Calculations on a 2D slab of MoSeTe [No. 186] (2 layers) with HSE06@PBE (remark: doubtful) yield an electron affinity of 4.38 eV. Calculations on TiSiO₄ [No. 109] with PBE yield a mean electron mass of 1.98 m_e. Calculations on a neutral N vacancy (next to 1 In and 3 Sc) in InScN2 [P3m1] (under -1% of biaxial strain in the (0001) plane, 36-atom cell) with PBEsol (remark: doubtful: the moment doesn't fit the electron count, so bands are partly filled on this k-mesh) yield a calculated widest gap near the Fermi level of 1.472 eV and a calculated gap between filled and empty levels of 0.000 eV. With optB86b-vdW, we obtain for Si substituting for C in Ti2CGe MAX phase [P63/mmc] (12.5% Si) a density of states within about 0.4 eV of the Fermi level of 0.441 states/eV per atom.